| Formula | Case | Method | Remark | Result |
|---|---|---|---|---|
| a-GaZnO (Ga:Zn = 2:1) | O atom (bonded to 2 Ga and 1 Zn; 3.88 Å from the defect) at an O vacancy (charge 0; the missing O was bonded to 2 Ga and 1 Zn; nearest metals Ga at 1.4 Å, Ga at 1.5 Å, Zn at 2.1 Å, Zn at 3.1 Å and Ga at 3.1 Å) | DFT-r2SCAN | such values missed their lab check; a learned potential made the glass | quadrupole coupling C_Q of ¹⁷O 4.91 MHz; field-gradient asymmetry η 0.65 |
| amorphous oxide with a metal composition of In:Ga:Zn = 2:3:1 | O atom (bonded to 1 In, 1 Ga and 1 Zn; 3.51 Å from the defect) at interstitial H (charge -1; as a hydroxyl; nearest metals Zn at 2.3 Å, Ga at 2.5 Å, In at 2.7 Å, In at 3.0 Å and Ga at 3.1 Å) | HSE06 on r2SCAN geometries | such values missed their lab check; a learned potential made the glass; it may ionize in a larger cell; metals trap two of the electrons, and in HSE06 such forms are almost never as stable as charge +1; includes a lasting rearrangement of the glass | quadrupole coupling C_Q of ¹⁷O 4.02 MHz |
| a-InZnO (In:Zn = 5:1) | O atom (bonded to 4 In at 2.15 to 2.24 Å), sample 4, generated by quenching, no defect introduced | HSE06 on r2SCAN geometries | such values missed their lab check; a learned potential made the glass | quadrupole coupling C_Q of ¹⁷O 1.28 MHz |
| a-GaZnO (Ga:Zn = 1:2) | O atom (bonded to 1 Ga and 3 Zn; 2.98 Å from the defect) at an O vacancy holding one H (charge -1; as H on metal; the missing O was bonded to 1 Ga and 3 Zn; nearest metals Zn at 1.7 Å, Ga at 1.9 Å, Zn at 1.9 Å, Zn at 2.0 Å and Zn at 3.5 Å) | LAK on r2SCAN geometries | such values missed their lab check; a learned potential made the glass; it may ionize in a larger cell; metals trap two of the electrons, and in HSE06 such forms are almost never as stable as charge +1 | quadrupole coupling C_Q of ¹⁷O -3.06 MHz |
| glassy In2O3 | O atom (bonded to 4 In; 2.53 Å from the defect) at interstitial H (charge -1; as a hydroxyl; nearest metals In at 2.5 Å, In at 2.6 Å, In at 2.7 Å, In at 2.8 Å and In at 2.9 Å) | HSE06 on r2SCAN geometries | such values missed their lab check; a learned potential made the glass; it may ionize in a larger cell; metals trap two of the electrons, and in HSE06 such forms are almost never as stable as charge +1; includes a lasting rearrangement of the glass; the sign means little, as η is near 1 | quadrupole coupling C_Q of ¹⁷O -2.55 MHz |
| amorphous oxide with a metal composition of In:Ga:Zn = 2:1:3 | O atom (bonded to 1 In and 3 Zn at 1.95 to 2.13 Å), sample 6, generated by quenching, no defect introduced | HSE06 on r2SCAN geometries | such values missed their lab check; a learned potential made the glass | quadrupole coupling C_Q of ¹⁷O 2.67 MHz |
| a-InZnO (In:Zn = 1:2) | O atom (bonded to 4 Zn at 1.94 to 2.25 Å), sample 4, generated by quenching, no defect introduced | HSE06 on r2SCAN geometries | such values missed their lab check; a learned potential made the glass | quadrupole coupling C_Q of ¹⁷O 2.43 MHz |
| amorphous In-Ga oxide (In:Ga = 1:5) | O atom (bonded to 1 In and 2 Ga; 2.15 Å from the defect) at an O vacancy (charge 0; the missing O was bonded to 1 In and 2 Ga; nearest metals Ga at 1.3 Å, Ga at 1.4 Å, In at 2.6 Å, Ga at 3.3 Å and In at 3.7 Å) | DFT-r2SCAN | such values missed their lab check; a learned potential made the glass | quadrupole coupling C_Q of ¹⁷O 5.91 MHz; field-gradient asymmetry η 0.41 |
| a-GaZnO (Ga:Zn = 5:1) | O atom (bonded to 3 Ga and 1 Zn; to 2 Ga and 1 Zn without the defect; 2.07 Å from the defect) at an O vacancy (charge +2; the missing O was bonded to 3 Ga; nearest metals Ga at 2.0 Å, Ga at 2.1 Å, Ga at 2.7 Å, Ga at 2.9 Å and Ga at 3.3 Å) | LAK on r2SCAN geometries | such values missed their lab check; a learned potential made the glass; includes a lasting rearrangement of the glass | quadrupole coupling C_Q of ¹⁷O 4.81 MHz |
| amorphous oxide with a metal composition of In:Ga:Zn = 3:1:1 | O atom (bonded to 2 In and 1 Ga; 2.57 Å from the defect) at interstitial H (charge -1; as H on metal; nearest metals In at 1.9 Å, In at 2.0 Å, Zn at 2.7 Å, Ga at 2.9 Å and In at 3.4 Å) | LAK on r2SCAN geometries | such values missed their lab check; a learned potential made the glass; usually not the lowest form at this charge; the sign means little, as η is near 1 | quadrupole coupling C_Q of ¹⁷O -4.97 MHz |
| amorphous oxide with a metal composition of In:Ga:Zn = 1:4:1 | O atom (bonded to 2 In and 2 Ga; 2.33 Å from the defect) at interstitial H (charge +1; as a hydroxyl; nearest metals Ga at 2.5 Å, Ga at 2.5 Å, Ga at 2.8 Å, Ga at 2.8 Å and In at 3.0 Å) | DFT-r2SCAN | such values missed their lab check; a learned potential made the glass | quadrupole coupling C_Q of ¹⁷O 2.54 MHz; field-gradient asymmetry η 0.87 |
| underdense amorphous InGaZnO4 of density 4.75 g/cm³ | O atom (bonded to 3 In and 1 Zn; 3.23 Å from the defect) at an O vacancy (charge +2; the missing O was bonded to 2 In and 1 Ga; nearest metals Ga at 2.1 Å, In at 2.3 Å, In at 3.2 Å, In at 3.2 Å and Zn at 4.0 Å) | LAK on r2SCAN geometries | such values missed their lab check; a learned potential made the glass; includes a lasting rearrangement of the glass | quadrupole coupling C_Q of ¹⁷O 2.63 MHz |
| a-InZnO (In:Zn = 1:1) | O atom (bonded to 1 In and 3 Zn; 2.96 Å from the defect) at an O vacancy holding one H (charge -1; as H on metal; the missing O was bonded to 1 In and 2 Zn; nearest metals Zn at 1.7 Å, Zn at 1.9 Å, In at 2.1 Å, Zn at 3.3 Å and Zn at 3.5 Å) | LAK on r2SCAN geometries | such values missed their lab check; a learned potential made the glass; it may ionize in a larger cell; metals trap two of the electrons, and in HSE06 such forms are almost never as stable as charge +1 | quadrupole coupling C_Q of ¹⁷O -2.09 MHz |
| a-InGaO (In:Ga = 2:1) | O atom (bonded to 4 In; 3.60 Å from the defect) at an O vacancy (charge +2; the missing O was bonded to 1 In and 2 Ga; nearest metals Ga at 2.1 Å, Ga at 2.2 Å, In at 2.3 Å, Ga at 3.2 Å and In at 3.5 Å) | HSE06 on r2SCAN geometries | such values missed their lab check; a learned potential made the glass | quadrupole coupling C_Q of ¹⁷O 1.32 MHz |
| amorphous In-Ga-Zn oxide (In:Ga:Zn = 3:2:1) | O atom (bonded to 2 In and 1 Ga; 3.78 Å from the defect) at an O vacancy holding two H (charge 0; as two H on metals; the missing O was bonded to 2 In, 1 Ga and 1 Zn; nearest metals Zn at 1.7 Å, Ga at 2.0 Å, In at 2.8 Å, In at 2.8 Å and In at 3.2 Å) | LAK on r2SCAN geometries | such values missed their lab check; a learned potential made the glass; includes a lasting rearrangement of the glass | quadrupole coupling C_Q of ¹⁷O 3.45 MHz |
| amorphous oxide with a metal composition of In:Ga:Zn = 3:1:2 | O atom (bonded to 1 In, 1 Ga and 2 Zn; 2.90 Å from the defect) at an O vacancy holding two H (charge 0; as two H on metals; the missing O was bonded to 1 In and 2 Zn; nearest metals Zn at 2.0 Å, In at 2.0 Å, Zn at 2.3 Å, In at 3.2 Å and Ga at 3.5 Å) | HSE06 on r2SCAN geometries | such values missed their lab check; a learned potential made the glass; the sign means little, as η is near 1 | quadrupole coupling C_Q of ¹⁷O -1.87 MHz |